DFT results

| crystal | theory | remark | nearest-neighbor Ag distance at the lowest-energy site [Å] | height above the topmost atom of the clean surface at the most stable adsorption site [Å] | Bader charge in the most favourable adsorption site [e] | unsigned Hirshfeld spin moment of the adatom in its ground-state adsorption site [μ_B] | energy of the hcp hollow relative to the fcc hollow [eV] |
|---|---|---|---|---|---|---|---|
| a single Ir adatom on Ag(111) under 1.5% of biaxial compression | r2SCAN+rVV10 | functionals disagree on its spin | 2.62 | 1.95 | -0.24 | 1.62 | 0.016 |